Computed values

r2SCAN+SOC run on YAuAl in Pnma, Cd substituting for Au, 1 in 8 (remark: doubtful: it includes the strain energy of another functional's geometry) finished: substitution energy E_sub = 1.58 eV
PBEsol run on MgBi2O6 in No. 136, manganese incorporated on the bismuth sublattice, 1 in 8 finished: substitution energy E_sub = -0.75 eV
PBEsol run on Cd4Zn2STe5 in No. 8, phosphorus incorporated on the tellurium sublattice (site 1 of 5), 1 in 15 finished: substitution energy E_sub = 1.26 eV
SevenNet-0 (machine-learned potential) run on TaSi2 in P3212, Mo substituting for Si, 1 in 18 finished: substitution energy E_sub = 0.46 eV
HSE06 run on Ti3Hf2C2N3 in No. 5, oxygen incorporated on the carbon sublattice (next to 2 Hf and 4 Ti), 1 in 10 (remark: doubtful: it includes the strain energy of another functional's geometry) finished: substitution energy E_sub = -3.02 eV
MACE-MPA-0 (machine-learned potential) run on monoclinic InTaO4, palladium incorporated on the tantalum sublattice, 1 in 4 finished: substitution energy E_sub = 10.17 eV
PET-OMat-S (machine-learned potential) run on tetragonal Ru2Ge3, zinc incorporated on the germanium sublattice (5-fold site), 1 in 24 finished: substitution energy E_sub = 0.69 eV
PET-OMat-S (machine-learned potential) run on Ta3ReS6Se2 in Cm, Sb substituting for Se, 1 in 4 (remark: doubtful: it includes the strain energy of another functional's geometry) finished: substitution energy E_sub = 1.93 eV
PBEsol run on TiCoSi in No. 189, magnesium incorporated on the cobalt sublattice, 1 in 9 finished: substitution energy E_sub = 1.95 eV
PBEsol run on AgAlSiS4 in No. 82, nickel incorporated on the aluminum sublattice, 1 in 5 finished: substitution energy E_sub = 3.06 eV
SOGGA run on CaSiO3-walstromite, sodium incorporated on the calcium sublattice (site 3 of 3), 1 in 6 finished: substitution energy E_sub = 5.04 eV
r2SCAN run on GeSiCSn in No. 8, indium incorporated on the germanium sublattice (site 1 of 3), 1 in 6 finished: substitution energy E_sub = 1.33 eV
r2SCAN run on ScPdGe in No. 157, silicon incorporated on the germanium sublattice (next to 6 Pd and 3 Sc), 1 in 9 finished: substitution energy E_sub = -0.28 eV
PBEsol run on Mg2Pd3Si in No. 166, aluminum incorporated on the silicon sublattice, 1 in 4 finished: substitution energy E_sub = 0.20 eV
PBEsol run on AgZn2AlO4 in I-42m, N substituting for O, 1 in 20 finished: substitution energy E_sub = 4.03 eV
rVV10 run on 2H-NbSe2, chlorine incorporated on the selenium sublattice, 1 in 16 finished: substitution energy E_sub = -1.18 eV
PBEsol run on In2GaAl5As8 in No. 6, zinc incorporated on the aluminum sublattice (site 5 of 5), 1 in 10 finished: substitution energy E_sub = 1.04 eV
OFR2 run on V2MoIr in No. 225, platinum incorporated on the iridium sublattice, 1 in 8 (remark: doubtful: it includes the strain energy of another functional's geometry) finished: substitution energy E_sub = 0.40 eV
PBEsol run on Sc3SnO in C2/m, Bi substituting for Sn, 1 in 6 finished: substitution energy E_sub = 0.77 eV
PET-OMat-S (machine-learned potential) run on 2H-MoTe2 in No. 194, calcium incorporated on the molybdenum sublattice, 1 in 8 (remark: doubtful: it includes the strain energy of another functional's geometry) finished: substitution energy E_sub = 0.68 eV
rev-vdW-DF2 run on La6Bi2AsTe3 in No. 2, germanium incorporated on the bismuth sublattice, 1 in 6 (remark: doubtful: it includes the strain energy of another functional's geometry) finished: substitution energy E_sub = 0.05 eV
HSE06 run on Zr3Al2O in No. 213, nitrogen incorporated on the oxygen sublattice, 1 in 4 finished: substitution energy E_sub = 1.99 eV
PBEsol run on ScIr6Si4 in P-6m2, As substituting for Si (6-fold site), 1 in 12 finished: substitution energy E_sub = 1.25 eV
SevenNet-0 (machine-learned potential) run on Y5Pt2Ag in No. 69, iridium incorporated on the platinum sublattice, 1 in 8 (remark: doubtful: it relaxed to a cell whose proportions differ from the given one's by over 8%) finished: substitution energy E_sub = 0.52 eV